Calculated properties

formula; symmetry; case; method; remark; result
Ca5Cu2In; Fmmm; neutral vacancy on the Ca sublattice (9-fold site), relative to the pure elements, supercell of 32 atoms; HSE06; doubtful: it includes the strain energy of another functional's geometry; defect formation energy 1.6 eV
RuCuAl3; I4mm; substitutional Fe impurity at the Ru site, 1 in every 5 substituted; MACE-MPA-0 (machine-learned potential); -; substitutional energy 1.1 eV